Ru(0001) with one hcp-bound O atom per four top-layer Ru atoms (2×2 periodicity), surface Ru atom (bonded to 9 Ru, and to F of the adsorbate; 1.2 Å below the adsorbate-free surface's top heavy atom; one of 2 alike) beside intact adsorbed HfF4, θ = 0.99 nm⁻² by r²SCAN+rVV10 => minimum bond distance r_min(Ru–Ru) 2.58 Å, largest bond length d(Ru–Ru) 2.74 Å, surface–adsorbate Ru–F bond length 2.36 Å